Simulation summary

[r²SCAN+rVV10 on rescaled PBEsol geometries] iridium (Fm-3m, #225), close-packed B-type step (triangular microfacet) on the (111) surface, unreconstructed, one layer high, from the vicinal (221) surface with terraces 7.8 Å wide (remark: such dipoles came out smaller than the few measured ones): step dipole moment per repeat unit (positive when it reduces the work function) = 0.211 D